First-principles data

Q: What does r2SCAN+rVV10 give for BaPbO₂ [P4/mmm]?
A: The electron effective mass is 0.20 m_e.